DFT results

* PtO (P42/mmc): PBEsol calculated band gap 0.00 eV [observed: PtO (phase not stated): band gap = 1.3 eV (anodic passive film on the metal)]
* Cu3 In3 O8 (#12), (310) surface plane: r²SCAN surface energy per unit area 0.88 J m-2
* Pt2 Si1 (#189): r²SCAN modulus of elasticity in shear 32 GPa, elastic modulus (E) 92 GPa
* F2 O2 Sr2 (#12): the study of doping limits (r2SCAN+rVV10, against HSE06's band edges) VBM-referenced Fermi energy at the hole-doping limit 0.02 eV